Calculated properties

Within r2SCAN with a full core hole, an O atom (neighbours Ga at 1.93 Å (which has 6 O), Ga at 1.94 Å (5 O), In at 2.04 Å (5 O)) in amorphous In-Ga-O with In:Ga = 3:1 (pristine structure from quench run 5, 1 eV line broadening, absolute energy scale set by the measured peak of ZnO) (remark: such values missed their lab check; a learned potential made the glass) is found to have a rising-edge energy at 0.25 Mb in the O K-edge absorption spectrum of 531.85 eV, a center of mass of the O K-edge XAS spectrum between 528 and 548 eV of 538.72 eV, a location of the 1st of 2 maxima in the O K-edge absorption cross-section of 534.5 eV and an O K-edge absorption peak energy (2nd of 2 peaks) of 539.5 eV.
The etch step ClF3(g) → ClF (on 1 O) + 2 F (each on 1 W) (ClF3 breaking its Cl-F bond) on adsorbate-free m-WO3(001) (1.08 nm² surface cell) was studied in RPBE//r2SCAN+rVV10 (remark: not checked against measurements; the saddle covers only part of the step; the saddle may be that of another motion), where its energy barrier from the adsorbed state equals 0.94 eV, its relative energy of the transition state, with the separated reactants as zero equals 0.96 eV and its reverse activation energy equals 1.08 eV.
An S atom (bonded to H and C, and to Ga of the surface; donating an H bond to O) of intact adsorbed EtSH on pristine β-Ga2O3(010) (adsorbed at an areal density of 0.73/nm²) was studied in r2SCAN on r2SCAN+rVV10 geometries (remark: the surface is metastable, as it has a lower form; at best metastable, as a reacted form is lower), where its Bader atomic charge q(S) in the electronic ground state equals -0.16 e, its Bader charge on S in the core-hole state, including the charge of the hole equals -0.15 e and its screening electrons gained by the adsorbate with the core hole (Bader count, which overstates charge transfer) equals 0.33.
an O vacancy decorated with NH near the interface of amorphous SiO2 on amorphous InGaZnO4 (0.7 Å deep in a-InGaZnO4, measured from interface 2) was studied in r²SCAN (remark: one site in one model; the glass itself may hold the carrier; the same calculation in HSE06 missed its lab check), where its E_t − E_v (+2/0), a-InGaZnO4 equals 0.56 eV.
diffusion of the interstitial H along the (112)[1-10] symmetric tilt grain boundary in θ-CuAl2 was studied in RPBE (remark: not checked against measurements), where its E_segr vs the same defect in bulk CuAl2 (<0 = bound) equals -0.05 eV.
diffusion of the pair of substitutional Cl and a vacancy on Ni sites along the coincidence interface of NiAl(110) with Si-terminated 3C-SiC(111) (10:14 supercell match, relative rotation 10.9°, with the strain (1.4% and -0.6%) applied to SiC) was studied in RPBE (remark: the same calculation in r2SCAN missed its lab check; an idealized interface; a path might leave an antisite behind), where its E_m along [001] equals 3.12 eV, its E_m along [1-10] equals 2.95 eV, its lowest-direction migration energy relative to bulk equals 0.37 eV and its migration barrier in the easiest direction minus the bulk's, plus the segregation energy equals -2.05 eV.
A N_O-H_i pair in ferroelectric orthorhombic hafnium oxide (charge +1, spin 1/2, on the O site with 3 Hf at a mean 2.10 Å, about C1 symmetry, nucleus: O with 4 Hf at 2.12 to 2.31 Å, 2.56 Å from the atom with the most spin) was studied in PBEsol on HSE06 geometries (remark: this charge is never the stable one; the electron may be partly the host's own), where its ¹⁷O hyperfine coupling (A_xx + A_yy + A_zz)/3 equals -6.19 MHz, its electron–nuclear dipolar coupling constant T for ¹⁷O (A∥ = A_iso + 2T) equals -6.26 MHz, its eQV_zz/h at the ¹⁷O nucleus equals -0.90 MHz and its spin-up minus spin-down electron count in the atom's Voronoi cell equals 0.038 electrons.
Within r2SCAN-D4//ωB97X-D3(BJ), the gas-phase dissociative ionization e⁻ + Te(NH2)(OtBu) → Te(OtBu)⁺ + NH2 + 2 e⁻ (remark: not checked against measurements) is found to have a thermochemical threshold at 0 K of 10.04 eV.
Si-O scission of Si(CF3)(OH)2-OSiH3 by H2O in pure water, modelling a low-k film or a silane-derived monolayer (3 additional explicit water molecules, pure water, associative mechanism) was studied in ωB97M-V/SMD//B3LYP-D4 (remark: this method missed its lab check), where its Gibbs energy of activation at 25 °C taken as the largest increase from the reactants or any preceding minimum equals 42.2 kJ mol⁻¹ and its common logarithm of the transition-state theory (TST) rate per bond per second in pure water at 25 °C equals 5.4.
Within HSE06 at r2SCAN's lattice, Al on Zn's site next to Li on Zn's site in wurtzite ZnO [P63mc] (charge 0, Cs symmetry, local vibrational mode: the highest of 10, mainly a stretch of O-Al) (remark: its lab check passed, but had no case like this) is found to have a harmonic wavenumber ν̃ of 744 cm⁻¹.
the aqueous cleavage of the Si-N bond of Si(OSiH3)2(NH2)-NHSiH3 (a cluster model of silicon oxynitride) by H3PO4 with H3O⁺ (3 further explicit waters, etchant at 1 mol/L, its parts already together, associative path) was studied in r2SCAN-D4/SMD//B3LYP-D4 (remark: this method missed its lab check), where its ΔG of the reactant complex vs. separated reactants (25 °C) equals -12.3 kJ mol⁻¹, its free energy of the Si–O bond-forming transition state TS1 relative to the isolated reactants at 25 °C equals 1.6 kJ mol⁻¹, its G(first intermediate, adduct) − G(separated reactants) at 25 °C equals -16.0 kJ mol⁻¹, its G(TS2) − G(separated reactants) for H transfer at 25 °C equals -14.7 kJ mol⁻¹, its relative free energy at 25 °C of the adduct formed as the second intermediate, with the sum of the isolated reactants set to zero equals -38.8 kJ mol⁻¹ and its Gibbs free energy of TS3 (Si-N bond cleavage) relative to the separated reactants at 25 °C equals -17.4 kJ mol⁻¹.
Within RPBE on rescaled r2SCAN geometries, HfN (hafnium nitride) [No. 225] is found to have a bulk N(E_F) of 0.315 states/(eV atom).
atomic Mo adsorbed on Si-terminated Mo3Si(110) precovered with 5.9 Si per nm² (1.35 nm² cell) was studied in rev-vdW-DF2 (remark: this method missed its lab check on clean surfaces; the surface itself rearranges), where its formation energy relative to Mo(s) equals 0.62 eV and its adsorption energy relative to that on the clean surface (positive = destabilized) equals -0.57 eV.
the Mg_n cluster (n = 6) adsorbed on a 1T-phase PtSe2 monolayer (lowest-energy isomer identified, without surface reaction) was studied in r2SCAN+rVV10 (remark: this method missed its lab check; a larger cell may hold a lower, longer shape; rests on an intact structure that is metastable against reacting with the surface), where its energy gain per atom on clustering of isolated adatoms (positive if clustering is favourable) equals 0.27 eV, its E_(N−1) + E_1 − E_N (adsorbed clusters and isolated adatom) equals 0.41 eV, its E/atom above the bulk metal equals 0.55 eV, its mean adsorption energy per atom relative to free atoms (positive = exothermic) equals 1.26 eV, its energy required to break up into separate 4- and 2-atom clusters on the surface equals 0.78 eV and its energy required to break up into separate 3- and 3-atom clusters on the surface equals 1.05 eV.
A F_O-V_O pair in alpha-alumina [No. 167] (spin-polarized, total moment 0 μB at charge state +3 and 1 μB at charge state +2, not the lowest-energy structure but a metastable one at charge state +2) was studied in HSE (remark: the pair isn't bound at some charges; such values missed their lab check), where its reorganization energy in charge state +3, from the optimized geometry of charge state +2 equals 1.74 eV, its S (q = +3, from the q = +2 geometry) equals 30, its ħω_eff, charge state q = +3, along the +3/+2 configuration coordinate equals 51 meV, its reorganization energy in charge state +2, from the optimized geometry of charge state +3 equals 1.69 eV, its S (q = +2, from the q = +3 geometry) equals 29 and its ħω_eff, charge state q = +2, along the +3/+2 configuration coordinate equals 50 meV.
A C atom (bonded to H and 2 C, and to 2 Mo of the surface; C-C 1.48 to 1.52 Å, C-surface Mo 2.24 to 2.61 Å) of intact adsorbed CoCp2 on clean Mo(110) (adsorbed at an areal density of 0.89/nm²) was studied in r2SCAN+rVV10 (remark: partly dissociated, with a bond stretched by over 18%), where its length of the C–H bond equals 1.09 Å and its height z (z = 0 at the top heavy atom of the adsorbate-free surface) equals 2.0 Å.
the gas-phase insertion SiF4 + GeH2 → GeH2FSiF3 was studied in ωB97M-V//ωB97X-D3(BJ), where its 298 K reaction enthalpy equals -56.4 kJ mol⁻¹, its reaction Gibbs energy Δ_rG at 100 °C and 1 bar equals -8.5 kJ mol⁻¹, its reaction Gibbs energy Δ_rG at 200 °C and 1 bar equals 4.9 kJ mol⁻¹, its reaction Gibbs energy Δ_rG at 300 °C and 1 bar equals 18.2 kJ mol⁻¹ and its reaction Gibbs energy Δ_rG at 400 °C and 1 bar equals 31.4 kJ mol⁻¹.
Within r2SCAN+rVV10//rev-vdW-DF2, the reaction Si3H8* → SiH3SiH2SiH2* + H* on Ru/Si-terminated CsCl-type RuSi(110) with 3.1 PF3 per nm² preadsorbed (surface cell area 0.97 nm²) (remark: the same calculation in rev-vdW-DF2 missed its lab check on clean surfaces' barriers; the top lies below the separated reactants or products) is found to have a transition-state level on the energy profile, with the gas-phase reactant as zero of -2.68 eV and an E_TS(covered) − E_TS(clean), both relative to the gas phase of 0.78 eV.
Within r2SCAN on HSE06 geometries, a F_O-Hf_La pair in A-type lanthanum oxide (charge -1, spin 1/2, on the O site with 6 La at a mean 2.73 Å, about C1 symmetry, nucleus: La with 7 O at 2.32 to 2.79 Å, 6.68 Å from the atom with the most spin) (remark: the cell is far too small for this state; the isotropic part lacks core polarization) is found to have an isotropic part of the ¹³⁹La hyperfine tensor of 20.6 MHz and an anisotropic HF constant b of ¹³⁹La (defined by A∥ = a + 2b) of -0.35 MHz.
The reaction Si-CH3 + H2S → Si-SH + CH4 of one molecule with one Si-CH3 bond in organosilicate glass (SiCOH) with one methyl group to three Si (modelled as Si30C10O55H30) (at one 1.84 Å bond picked for a low product, with the attacked Si bonded to 3 O and 1 C, and the leaving C to 3 H and 1 Si at angles of 110°, 111° and 112° to the bond, in the product) was studied in r2SCAN+rVV10 (remark: the glass is a bond-switching model), where its Bader charge on the attacked Si atom equals 3.14 e and its QTAIM charge of the molecule's S atom equals -0.71 e.
Within DD-RSH-CAM, a Sb_Te center in ordered Mg0.75Cd0.25Te [No. 215] (alloy with an ordered atomic arrangement) is found to have a nearest-neighbour Sb–Mg distance, charge state 0 of 2.81 Å and an antimony displacement from the lattice site in the 0 charge state of 0.07 Å.
Within harmonic transition-state theory on r2SCAN+rVV10//rev-vdW-DF2, the elementary step SiH2I2* → SiHI2* + H* on tetragonal WSi2(112) (Si termination) with N(CH3)2 pre-adsorbed at 4.0 per nm² (surface cell area 1.24 nm²) (remark: the same calculation in rev-vdW-DF2 missed its lab check on clean surfaces' barriers; the barrier may be too low, as DFT didn't follow the whole path) is found to have a log10 k_f(200 °C) in s⁻¹ of 4.8, a log10 k_f(300 °C) in s⁻¹ of 6.2, a log10 k_f(400 °C) in s⁻¹ of 7.2, a common logarithm of the rate constant of the back reaction in s⁻¹ per site, at 300 °C and unit coverages of 2.6 and a log10 γ (reaction probability per gas-phase collision with the surface, no blocking by the layer, 300 °C) of -7.2.
strontium-doped tetragonal HfO2 (P42/nmc), 3.12% of cation sites, with O vacancies on 1.56% (compensating) plus 3.12% (uncompensated) of O sites (unstressed, disorder represented by a single Hf31SrO61 quasirandom cell) was studied in r²SCAN (remark: not checked against measurements; the tetragonal cell is distorted, and is tetragonal only on average), where its direction-averaged optical permittivity equals 5.01.
The reaction Si-H + NH3 → Si-NH2 + H2 of one molecule with one Si-H bond in hydrogenated amorphous silicon, with 10% H (modelled as H12Si108) (at one 1.5 Å bond picked for a low transition state, with the attacked Si bonded to H at 1.50, Si at 2.35, Si at 2.36 and Si at 2.38 Å, and the leaving H to 1 Si) was studied in r2SCAN+rVV10 (remark: a learned potential made the glass; other bonds change too; some cells of the glass have a lower form; the highest of 2 saddles; rough, as the saddle's unstable mode wasn't resolved), where its ΔE_ZPE at the TS (vs. free gas + empty glass) equals 0.10 eV.